compound  symmetry  system  method  remark  result
4H-SiC  -  As_Si-Vac_C pair, 4H polytype, charge 0, spin 1/2, on the hexagonal site of Si and the quasi-cubic site of C, about Cs symmetry, nucleus: C with 4 Si at 1.87 to 1.90 Å, 1.88 Å from the atom with the most spin, mean of 2 alike  r2SCAN on HSE06 geometries  in a test radical the isotropic part was over 25% off the all-electron value  isotropic ¹³C hyperfine coupling constant 30.8 MHz; b(¹³C) (where A∥ = a + 2b) 3.47 MHz
aqueous cleavage of the Si-O bond of Si(CH3)(OCH3)(CH2OC(O)(C(CH3)(=CH2)))-OCH3 by acid hydrolysis with H3O⁺  -  3 further explicit waters, etchant at 1 mol/L, associative path  B3LYP-D4/C-PCM  this method missed its lab check; probably too high, as the hydronium must stay beside the bond  free-energy increase ΔG at 25 °C between the two states identified by ωB97M-V as setting the barrier 72.2 kJ/mol
gas-phase dissociative electron attachment e⁻ + TiF4(OMe2) → TiF3(OMe2) + F⁻  -  -  ωB97M-V//ωB97X-D3(BJ)  not checked against measurements  thermochemical onset at 0 K 1.96 eV
gas-phase EI fragmentation pathway NF₂Br + e⁻ → NF₂ + Br⁺ + 2e⁻  -  -  PBE0-D3(BJ)//ωB97X-D3(BJ)  not checked against measurements  thermochemical onset at 0 K 12.70 eV
Cl-terminated Si₀.₅Ge₀.₅(001)-(2×1) at the in-plane lattice parameter of Si (−2.0% strain)  -  reaction H2(g) + Cl* → H* + HCl(g) (exchange with a surface group; the two bonds swap partners) at a surface Si atom, 2.36 nm² cell  r2SCAN+rVV10  one random arrangement of the alloy  H-Si internuclear distance across the new bond in the optimized product structure 1.49 Å
the gas-phase dissociative electron attachment e⁻ + SiMe2(OiPr) → SiMe2⁻ + OiPr  -  -  ωB97M-V//ωB97X-D3(BJ)  not checked against measurements  thermochemical onset at 0 K 3.35 eV
the reaction Cu(hfac)* → Cu(CF3C(O)CC(CF3)O)* + H* on Cu(111)  -  hfac: hexafluoroacetylacetonate  r2SCAN+rVV10//rev-vdW-DF2  this method puts whole depositions too far uphill  reaction energy with each species adsorbed separately 0.53 eV
amorphous Al₂O₃ with a surface fluorine density of 7.2 nm⁻²  -  intact adsorbed AlEt3, coverage 0.90 per nm²  r2SCAN on r2SCAN+rVV10 geometries  one small patch, and a learned potential made the glass; the surface is metastable, as it has a lower form; partly dissociated, with a bond stretched by over 18%; a bond of the surface opens  vacuum level (VL) shift due to the adsorbate, referenced to the adsorbate-free surface -0.83 eV
Ru_Si in NiSi₂(111) (Si termination, depth 4.6 Å)  -  Ru relaxes off the site  rev-vdW-DF2  this method missed its lab check on pure metals  energy to replace one silicon atom with ruthenium using the elemental solids as reservoirs 0.22 eV
water attack facilitated by H₂SO₄(aq) on the SiN_x model cluster Si(NHSiH₃)₂(OH)-NHSiH₃ with rupture of the Si–N bond  -  3 further explicit waters, etchant at 1 mol/L, its parts already together, an alternative to the lowest path found, associative path  r2SCAN-D4/SMD//B3LYP-D4  this method missed its lab check; ωB97M-V's Si-N barriers are far below those from measured etch rates  largest free energy barrier at 25 °C measured from the reactants or any preceding minimum 37.1 kJ/mol
amorphous ternary oxide containing gallium and zinc in a mole ratio of 1 to 2  -  Ga atom (neighbours O at 1.79, 1.83 and 1.84 Å; nearest metal Ga at 2.88 Å; 1.75 Å from the defect) at an O vacancy (charge +1; the missing O was bonded to 2 Ga and 1 Zn; nearest metals Ga at 1.7 Å, Ga at 1.7 Å, Zn at 2.2 Å, Zn at 2.7 Å and Zn at 3.6 Å)  HSE06 on r2SCAN geometries  not checked against measurements; a learned potential made the glass; this method's Ga and In couplings were 30 to 70% too small in two measured radicals; the isotropic part lacks core polarization; this form is never the stable one in HSE06  isotropic average Tr(A)/3 of the ⁶⁹Ga hyperfine tensor 380 MHz; ⁶⁹Ga principal HFCC (smallest in magnitude) 332 MHz; ⁶⁹Ga hyperfine principal value (intermediate in magnitude) 334 MHz; largest-magnitude principal value of the ⁶⁹Ga hyperfine tensor 475 MHz
HfO₂(-111) (monoclinic, clean surface)  -  one impact of a neutral 35 eV Ar atom, incident along the normal, on a line that passes 0.80 Å from O 1.2 Å below the top and 1.59 Å from Hf 1.2 Å below the top, slab at 0 K  r2SCAN molecular dynamics  one trajectory, not a mean  depth of the lowest point of the Ar trajectory below the topmost target atom (negative above it) 1.17 Å; minimum over time of the distance from the projectile to the nearest Hf atom 1.77 Å; minimum over time of the distance from the projectile to the nearest O atom 1.62 Å; highest recoil energy among the slab's oxygen atoms 10.39 eV; highest recoil energy among the slab's hafnium atoms 4.24 eV
Al–C₂H₅ bond cleavage in Al(Me-amd)(C₂H₅)* to give Al(Me-amd)* and C₂H₅* on the Al/Rh-terminated (110) surface of RhAl  -  Me-amd: N,N'-dimethylacetamidinate  optB88-vdW//rev-vdW-DF2  this method puts whole depositions too far uphill  reaction energy with each species adsorbed separately 0.24 eV
fluorite CaF₂  -  Vac_Ca, in its lowest form at each charge  HSEsol  the supercell may bias an open shell's anisotropy; not checked against measurements  biaxial strain coefficient of the defect formation energy ((001) plane, tensile positive), lowest value over all orientations, charge state -1, Fermi energy at the valence-band edge -134 meV/%; upper bound over defect orientations of the formation energy change per unit tensile biaxial strain in the (001) plane, charge -1, Fermi level at VBM -58 meV/%; dE_f/dε for uniaxial stress ∥ [110] (ε > 0 in tension, q = -1, E_F = E_VBM, min. over orientations) -39 meV/%; max. dE_f/dε over orientations (uniaxial stress ∥ [110], tensile ε > 0, q = -1, E_F = E_VBM) -14 meV/%
β-Si3N4(0001) with 6.0 OH and 6.0 NH per nm²  -  tricarbonyl(trimethylenemethane)ruthenium adsorbed on a full inhibitor layer of bis(dimethylamino)dimethylsilane (bound by SiMe2(NMe2)2 + H* → SiC4H12N* + C2H7N; 2.0 per nm²), 1.50 nm² cell, gas at 10 Pa  transition-state theory on ωB97M-V//r2SCAN+rVV10  not checked against measurements; the slab has a lower form; with estimated vibrations  lg θ_eq for molecular adsorption at 250 °C, with no reactions considered -10.5
interstitial H near the interface of amorphous HfO2 on amorphous In2O3  -  5.4 Å into the amorphous HfO2 from interface 2, bonded to 1 O at charge +1, bonded to 2 Hf at charge -1  HSE06  one site in one model  total spin magnetisation in charge state 0 1 Bohr magnetons; distance from the H atom to its nearest bonded neighbor, Hf, in the 0 charge state 2.357 Å; q_IAO(H), charge state 0 0.04 e; highest Hirshfeld atomic spin density, on H, q = 0 0.38 Bohr magnetons
O⁺ elimination from RuO₂I⁺ in vacuum to yield RuOI  -  -  ωB97M-V//ωB97X-D3(BJ)  not checked against measurements; unsure, as CCSD(T) disagrees; a ground state's spin is unsure  energy of dissociation at 0 K 8.60 eV
InGaZnO₄ in the amorphous phase  -  Ga atom (bonded to 5 O; to 4 O without the defect; 2.48 Å from the defect) at interstitial H (charge -1; as a hydroxyl; nearest metals Zn at 2.3 Å, Ga at 2.5 Å, Zn at 2.8 Å, Ga at 2.9 Å and Ga at 3.2 Å)  LAK on r2SCAN geometries  such values missed their lab check; a learned potential made the glass; it may ionize in a larger cell; metals trap two of the electrons, and in HSE06 such forms are almost never as stable as charge +1; includes a lasting rearrangement of the glass  ⁷¹Ga quadrupole coupling constant (C_Q) 30.0 MHz
H_fcc/Ru(0001) at θ_H = 1  -  F atom (in HF, which has no bond to the surface; bonded to H) of reacted XeF2 (split into Xe (with no bond to the surface), F (on Ru) and HF (with H from the slab, with no bond to the surface)), coverage 0.99 per nm²  PBEsol ΔSCF on r2SCAN+rVV10 geometries  not checked against measurements; other products may be lower  F 1s binding energy plus the adsorbate-free surface's work function minus the 1s binding energy of F bonded to Xe in gaseous XeF₂ -0.83 eV
CH2NH adsorbed on Rh(111)  -  -  detailed balance with unit sticking on optB88-vdW//rev-vdW-DF2  the same calculation in rev-vdW-DF2 missed its lab check on binding energies  log10 k_des(200 °C) in s⁻¹ 0.9; log10 k_des(300 °C) in s⁻¹ 3.8; log10 k_des(400 °C) in s⁻¹ 5.8
Ge(100)-(2×1), with one Cl on each dimer atom  -  etch step (*Ge)2(*GeCl)GeCl + H2O(g) + H2O(g) → (*Ge)2(*GeCl)Ge(OH) + HCl(g) + H2O(g) (H2O replacing Cl, with a second H2O as the proton's relay), 1.28 nm² cell  r2SCAN+rVV10  -  Δμ per cell along the outward normal (final minus initial surface, any gaseous product removed) 0.08 e Å
TiB₂  P6/mmm  hydrogen trapped by the titanium vacancy, H next to 1 B, including the vacancy's formation, H taken from H2 gas, removed Ti referred to the pure element  r²SCAN  not checked against measurements  energy of solution ΔE_sol (ZPE not included) 5.55 eV; solution energy E_sol including zero-point energy 5.61 eV
gas-phase dissociative electron attachment e⁻ + AlMe(SiMe3) → Al(SiMe3)⁻ + CH3  -  -  B2GP-PLYP-D3(BJ)//ωB97X-D3(BJ)  not checked against measurements  thermochemical onset at 0 K 1.65 eV
180° domain wall on the (21-30) plane in wurtzite MgTe  -  an IDB* with a kink every 2½ cells, whose step moves those kinks, at -3% biaxial strain across the polar axis  LDA on r2SCAN+rVV10 geometries  not checked against measurements  E_DW 105.7 mJ/m²; energy barrier for domain-wall motion by one step, per unit area 69.9 mJ/m²